Simulation summary

We ran r2SCAN+rVV10 on Ca2GaSi3 in P3m1 and found that its heat of formation is -0.46 eV atom⁻¹.

When RbCuTiTe3 in C222_1, orthorhombic is calculated with r²SCAN, the calculated Kane parameter Ep for the transition across the lowest direct bandgap is 0.32 eV.

We ran r²SCAN on CuCrS2 in R3m, rhombohedral and found that its maximum eigenvalue of the hole effective-mass tensor is 1.54 mₑ, its splitting between the top two valence bands at the VBM is 0.00 eV, its minimum energy separation to the next conduction band for states near the CBM is 0.50 eV and its minimum splitting between the top two valence bands near the VBM is 0.00 eV.

When K2AuSb in Cmcm, orthorhombic (start: r²SCAN) is calculated with GW (G₀W₀@r2SCAN), the calculated band gap is 1.88 eV.

When orthorhombic MnP in Pnma is calculated with r2SCAN, from the Fermi surface, the ⟨ωp⟩ is 2.57 eV.

When ScPtCd in I4mm is calculated with r²SCAN, the heat of formation is -0.85 eV atom⁻¹.

When CsLi4Cl5 in Pmc2_1, orthorhombic is calculated with r²SCAN, the magnetization M is 0.00 Bohr magnetons per atom.

When SrH in P4/nmm is calculated with phonons alone in r2SCAN, at 300 K, the electronic mean free path ℓ at T = 300 K calculated with r²SCAN is 19.8 nm.

When NaCo2AuO4 in P-6m2 (temperature: 300) is calculated with Boltzmann equation in PET-OMat, on a structure that the potential relaxed and DFT didn't, the wave-like tunneling fraction of κL at 300 K from the Boltzmann transport equation with a machine learning potential is 1 %, the Γ_4ph/Γ_total of heat-carrying modes (300 K, BTE, ML potential) is 12 % and the phonon MFP at 50% of cumulative κL at 300 K from the Boltzmann transport equation with an MLIP is 34.4 nm.

When SrPd2Al2 in I4/mmm, tetragonal (wavelength: 633, thickness: 10) is calculated with GGA-PBEsol, the lowest principal plasma energy is 5.59 eV, the spectral reflectance at 633 nm is 79 %, the plasmonic FOM (−Re ε/Im ε) at 633 nm is 1.96, the CIELAB lightness is 87, the a* (CIE 1976 L*a*b*) is -4 and the b* component in CIE L*a*b* color space is 24.

We ran r²SCAN on KNbO2 in P6_3/mmc, hexagonal and found that its ρ_calc is 5.39 g/cm³, its formation energy with respect to competing phases is 12 meV atom⁻¹ and its E_coh is 5.57 eV atom⁻¹.

When gahnite (ZnAl2O4) is calculated with r²SCAN, the electron effective mass is 0.38 mₑ.

When NaBF4 in Pnma, orthorhombic is calculated with r²SCAN, the magnetization M is 0.00 Bohr magnetons per atom.

When BaYAu2Si2 in P-3m1, trigonal is calculated with r²SCAN, the heat of formation is -0.80 eV atom⁻¹.

We ran r2SCAN+D4 on β-HgO2 and found that its static dielectric constant is 9.3.

When Hf3Cl10 in Cm is calculated with r2SCAN+rVV10, the site magnetic moment (max.) is 0.42 μ_B and the saturation magnetisation μ_0M_s is 0.00 T.

We ran r²SCAN on PbGaI5 in P4/n, tetragonal and found that its calculated band gap is 2.25 eV.

When HfZrAsI2 in P3m1, trigonal (wavelength: 633, thickness: 10) is calculated with r2SCAN, for the best-conducting or the mean polarisation, the lowest plasmon excitation energy (polarization-averaged or polarized along the best-conducting direction) is 18.59 eV.

We ran r²SCAN on SiS2 in P-4m2, tetragonal and found that its ρ_calc is 2.29 g/cm³, its formation energy with respect to competing phases is 78 meV atom⁻¹ and its E_coh is 4.21 eV atom⁻¹. In experiments on SiS2 (Ibam), the cohesive energy is 4.21 eV per atom (heats of formation). In experiments on SiS2 (orthorhombic, Ibam), the density is 2.02 g/cm³.

We ran isotropic Eliashberg theory in PBEsol on ThBi2 in P4/nmm, tetragonal and found that its superconducting critical temperature Tc from the isotropic Eliashberg equations is 0.0 K.

When Hf2AsS2 in R-3m, rhombohedral is calculated with a learned potential, on a structure that the potential relaxed and DFT didn't, the V_MLIP (MLIP-relaxed geometry, not DFT-relaxed) is 21.13 Å³/atom, the MLIP formation energy (MLIP-relaxed structure, no DFT relaxation) is -1.493 eV atom⁻¹ and the ML-potential decomposition energy (negative if stable, structure relaxed by the potential and not by DFT) is 59 meV atom⁻¹.

We ran r2SCAN, of the electrons alone, at long wavelengths on Li3TlCl6 in C2/m and found that its birefringence magnitude is 0.108 and its refractive index is 1.852.

When NH4Na2I3 in Cm, monoclinic is calculated with r2SCAN, of the electrons alone, at long wavelengths, the birefringence magnitude is 0.009 and the refractive index is 1.754.

We ran HSE on Pb2BeTeO6 in Fm-3m, cubic and found that its calculated Eg^dir is 3.22 eV.

We ran r2SCAN+rVV10 on NaPaXe2Br6 in Fm-3m, cubic and found that its rigidity modulus is 5.6 GPa and its tensile modulus is 14.8 GPa.

We ran r2SCAN+rVV10 with independent particles and G0W0's gap on zinc-blende SnSi and found that its independent-particle electronic dielectric constant is 13.55, its variation of the optical absorption onset with polarisation is 0.00 eV, its maximum theoretical power conversion efficiency (PCE) of a solar absorber layer 500 nm thick is 22.7 % and its α at λ = 1064 nm is 0.00 per μm.

When Y2Au in Pnma, orthorhombic is calculated with GGA-PBEsol, the average linear CTE at 300 K from full quasi-harmonic PBEsol calculations is 10.7 ppm/K and the PBEsol percentage of the other modes' thermal expansion cancelled at 300 K by phonons that stiffen on expansion is 0.0 %.

When HgInSbTe in R3m, rhombohedral is calculated with PET-OMAD, Reuss's bound at 300 K, on a structure that the potential relaxed and DFT didn't, the Reuss bulk modulus at 300 K from a machine-learning interatomic potential is 40.2 GPa.

We ran r2SCAN+rVV10 on LiPbSb2 in P4/mmm, tetragonal and found that its lowest principal plasma energy is 6.27 eV, its α_sol (flat surface) is 14 % and its plasmonic FOM (−Re ε/Im ε) at 300 nm is 1.44.

When SrBePH in P3m1, trigonal is calculated with r²SCAN, the volume is 15.3 Å³/atom.

When MgGa2As2Se2S2 in P-3m1, trigonal is calculated with HSE, the calculated Eg^dir is 1.32 eV.

When (H3O)NO3 in R3, rhombohedral is calculated with optB86b-vdW, the ρ_calc is 1.81 g/cm³ and the formation energy with respect to competing phases is 9 meV atom⁻¹. Experiment gives (H3O)NO3 (orthorhombic, Pna21) a density of 1.816 g/cm³ (single crystal, 85 K, measured density).